DFT results

compound & space group & theory & total magnetic moment allowing for noncollinear order [μB per formula unit] \\
\hline
molybdenum(V) oxide & Cccm, No. 66 & r2SCAN+U, by a search for non-collinear orders & 0.00 \\
SrCu3O4 & Pm-3n & r2SCAN+U, by a search for non-collinear orders & 0.00 \\
Mn3AlO6 & Ia-3 & r2SCAN+U, by a search for non-collinear orders & 0.00 \\
cesium thallium iron oxide CsTl$_{2}$Fe$_{3}$O$_{6}$ & P2$_{1}$, No. 4 & r2SCAN+rVV10, by a search for non-collinear orders & 0.00 \\
iron rhodium oxide FeRhO$_{3}$ & R3c, No. 161 & r2SCAN+U, by a search for non-collinear orders & 0.00 \\
silver titanium fluoride AgTiF$_{6}$ & P$\bar{1}$, No. 2 & r2SCAN, by a search for non-collinear orders & 0.00 \\
cesium iron oxide CsFeO$_{2}$ & P2$_{1}$, No. 4 & r2SCAN+U, by a search for non-collinear orders & 0.00 \\
BaMn$_{2}$Ge$_{4}$As$_{3}$ & Amm2, No. 38 & LDA, by a search for non-collinear orders & 0.00 \\
iron rhodium oxide Fe$_{3}$RhO$_{6}$ & Cm, No. 8 & r2SCAN+U, by a search for non-collinear orders & 0.00 \\
cuprous chromite & R$\bar{3}$m, No. 166 & r2SCAN+U, by a search for non-collinear orders & 0.00 \\
copper niobium oxide Cu$_{3}$Nb$_{2}$O$_{8}$ & P$\bar{1}$, No. 2 & r2SCAN+U, by a search for non-collinear orders & 0.00 \\
FeF3 & I41/amd & r2SCAN+U, by a search for non-collinear orders & 0.00 \\
LaTaTcO6 & P1 & r2SCAN, by a search for non-collinear orders & 0.00 \\
scandium molybdenum oxide Sc$_{3}$MoO$_{6}$ & R$\bar{3}$, No. 148 & r2SCAN+U, by a search for non-collinear orders & 0.00 \\
sodium iron platinum oxide NaFe$_{3}$Pt$_{2}$O$_{9}$ & R$\bar{3}$c, No. 167 & r2SCAN+U, by a search for non-collinear orders & 0.00 \\
manganese nickel germanide Mn$_{2}$NiGe & I$\bar{4}$m2, No. 119 & r2SCAN, by a search for non-collinear orders & 0.00 \\